Simulation summary

decomposition of surface-bound C2H2 to surface-bound CHC and hydrogen adatom on Ru(10-15)
functional: harmonic transition-state theory on r2SCAN+rVV10//rev-vdW-DF2
remark: the same calculation in rev-vdW-DF2 missed its lab check on barriers
log10(k_1/s⁻¹), forward step, T = 200 °C: 12.5
log10(k_1/s⁻¹), forward step, T = 300 °C: 12.6
log10(k_1/s⁻¹), forward step, T = 400 °C: 12.8
log10 of the reverse rate coefficient in s⁻¹ per surface site at 300 °C, for unit coverages of the reacting species: 6.8
log10 of the probability of reaction per surface impingement from the gas at 300 °C: 0.0

dissociation of adsorbed SiH4 into adsorbed SiH3 and H on O-precovered Mo(110) (8.0 O atoms per nm²), 1.12 nm² cell
functional: harmonic transition-state theory on r2SCAN+rVV10//rev-vdW-DF2
remark: the same calculation in rev-vdW-DF2 missed its lab check on clean surfaces' barriers; the layer rearranges into a higher form than its reference, and a lower one may exist; an adsorbed state may be short-lived; it may split as it lands
log10(k_1/s⁻¹), forward step, T = 200 °C: 9.9
log10(k_1/s⁻¹), forward step, T = 300 °C: 10.5
log10(k_1/s⁻¹), forward step, T = 400 °C: 10.9